| compound | system | theory | remark | Arrhenius activation energy of the reaction from the adsorbed state (250 °C) [eV] | log10 of the rate constant of the reaction from the adsorbed state in s⁻¹ (250 °C) | log10 of the reverse rate constant in s⁻¹ (250 °C) | log10 of the reaction probability per collision (250 °C) |
|---|---|---|---|---|---|---|---|
| amorphous HfO2 with 6.7 OH per nm² | reaction O-H* + AlMe3 → O-AlMe2* + CH4 (AlMe3 = trimethylaluminium), 1.19 nm² cell, gas at 10 Pa | transition-state theory on rev-vdW-DF2//r2SCAN+rVV10 | this method missed its lab check on sticking probabilities; one patch of a glass that a learned potential made | 0.12 | 12.0 | -6.6 | 0.0 |